At the B2GP-PLYP-D3(BJ)//ωB97X-D3(BJ) level, the gas-phase dissociation Si(nBu)F2 → Si(nBu)F + F (remark: not checked against measurements) shows a bond strength (BDE, 0 K) of 5.22 eV. According to B2GP-PLYP-D3(BJ)//ωB97X-D3(BJ), the vapor-phase elimination of atomic H from ZrHCl2 to give ZrCl2 (remark: not checked against measurements) has a bond strength (BDE, 0 K) of 3.02 eV. According to ωB97M-V//ωB97X-D3(BJ), the gas-phase dissociation Si(nPr)Cl3 → Si(nPr)Cl2 + Cl (remark: not checked against measurements) has a bond strength (BDE, 0 K) of 4.88 eV. At the r2SCAN-D4//ωB97X-D3(BJ) level, the gas-phase dissociation MoH(CO)3 → MoH(CO)2 + CO (remark: not checked against measurements) shows a bond strength (BDE, 0 K) of 1.73 eV. According to r2SCAN-D4//ωB97X-D3(BJ), the gas-phase dissociation WEtF5 → WEtF4 + F (remark: not checked against measurements) has a bond strength (BDE, 0 K) of 4.60 eV. At the B2GP-PLYP-D3(BJ)//ωB97X-D3(BJ) level, the vapor-phase elimination of atomic I from BaI2 to give BaI (remark: not checked against measurements) shows a bond strength (BDE, 0 K) of 3.65 eV. At the r2SCAN-D4//ωB97X-D3(BJ) level, the vapor-phase elimination of atomic Cl from TeCl(SH) to give Te(SH) (remark: not checked against measurements) shows a bond strength (BDE, 0 K) of 2.59 eV. According to PBE0-D3(BJ)//ωB97X-D3(BJ), the gas-phase dissociation RhF2(OH) → RhF2 + OH (remark: not checked against measurements) has a bond strength (BDE, 0 K) of 1.99 eV. According to PBE0-D3(BJ)//ωB97X-D3(BJ), the vapor-phase elimination of atomic Br from InHBr2 to give InHBr (remark: not checked against measurements) has a bond strength (BDE, 0 K) of 3.37 eV. At the ωB97M-V//ωB97X-D3(BJ) level, the gas-phase dissociation Zr(vinyl)(OMe)3 → Zr(vinyl)(OMe)2 + OCH3 (remark: not checked against measurements) shows a bond strength (BDE, 0 K) of 4.89 eV. According to CCSD(T)//ωB97X-D3(BJ), the vapor-phase elimination of atomic I from RuOI to give RuO (remark: not checked against measurements; some of this molecule's thresholds have a large triples correction; a ground state's spin is unsure) has a bond strength (BDE, 0 K) of 2.51 eV. According to r2SCAN-D4//ωB97X-D3(BJ), the vapor-phase elimination of atomic Br from BHBr2 to give BHBr (remark: not checked against measurements) has a bond strength (BDE, 0 K) of 4.32 eV. At the CCSD(T)//ωB97X-D3(BJ) level, the gas-phase dissociation Si(O)HMe → Si(O)H + CH3 (remark: not checked against measurements) shows a bond strength (BDE, 0 K) of 3.58 eV. According to ωB97M-V//ωB97X-D3(BJ), the gas-phase dissociation SnEt → Sn + C2H5 (remark: not checked against measurements; an atom's spin-orbit lowering may be too small) has a bond strength (BDE, 0 K) of 2.04 eV. At the CCSD(T)//ωB97X-D3(BJ) level, the vapor-phase elimination of atomic Cl from MoCl2Br to give MoClBr (remark: not checked against measurements) shows a bond strength (BDE, 0 K) of 3.91 eV. According to CCSD(T)//ωB97X-D3(BJ), the vapor-phase elimination of atomic Cl from MnCl2 to give MnCl (remark: not checked against measurements) has a bond strength (BDE, 0 K) of 4.50 eV. According to ωB97M-V//ωB97X-D3(BJ), the gas-phase dissociation TaOCl → TaCl + O (remark: not checked against measurements; a ground state's spin is unsure; spin-contaminated; lacks the spin-orbit correction) has a bond strength (BDE, 0 K) of 8.02 eV. According to ωB97M-V//ωB97X-D3(BJ), the reaction W(CO)(PH3)(g) → W(CO)(g) + PH3(g) (remark: not checked against measurements; a ground state's spin is unsure) has a bond strength (BDE, 0 K) of 1.34 eV. At the ωB97M-V//ωB97X-D3(BJ) level, the gas-phase dissociation Ir(PMe3) → Ir + PMe3 (remark: not checked against measurements; includes a large, rough spin-orbit shift) shows a bond strength (BDE, 0 K) of 2.54 eV. At the B2GP-PLYP-D3(BJ)//ωB97X-D3(BJ) level, the gas-phase dissociation GaMe(OtBu) → GaMe + OtBu (remark: not checked against measurements) shows a bond strength (BDE, 0 K) of 2.52 eV. According to ωB97M-V//ωB97X-D3(BJ), the gas-phase dissociation Si(tBu)F3 → Si(tBu)F2 + F (remark: not checked against measurements) has a bond strength (BDE, 0 K) of 7.02 eV. According to CCSD(T)//ωB97X-D3(BJ), the reaction PH(CF3)(g) → PH(g) + CF3(g) (remark: not checked against measurements) has a bond strength (BDE, 0 K) of 2.81 eV. According to ωB97M-V//ωB97X-D3(BJ), the vapor-phase elimination of atomic I from SiH3I to give SiH3 (remark: not checked against measurements) has a bond strength (BDE, 0 K) of 3.11 eV. According to ωB97M-V//ωB97X-D3(BJ), the gas-phase dissociation CoO(OH) → CoO + OH (remark: not checked against measurements) has a bond strength (BDE, 0 K) of 3.81 eV.